Crystal; Space group; Method; Calculated smallest direct gap [eV]; lab value
Ba1 Ga2 Ge1 S6; P1, No. 1; HSE06 hybrid DFT; 3.85; Ba1 Ga2 Ge1 S6 (trigonal, R3): band gap = 3.26 eV
As2 Ge1 Li4 Mg3; P3m1, No. 156; HSE06 hybrid DFT; 1.35; -
B4 Bi2 O9; C2, No. 5; HSE06 hybrid DFT; 5.52; -
K2 Ta1 Te4 Tl1; I-42m, No. 121; HSE06 hybrid DFT; 1.96; -